Calculated properties

crystal	theory	length of the newly formed Si–Br bond in the first product [angstrom]	Mayer's bond order for the new silicon-bromine bond in the first-listed product	Hirshfeld charge of Si in the first product [e]	B-H bond length in the second product (bond formed by the reaction) [angstrom]	second-product Mayer bond order for the newly created B–H bond	q(B) (Hirshfeld, second product) [e]
gas-phase ligand-exchange reaction SiH3N(CH3)2 + BBr3 → SiH2BrN(CH3)2 + BHBr2	ωB97X-D3(BJ)	2.24	1.09	0.35	1.19	0.99	0.12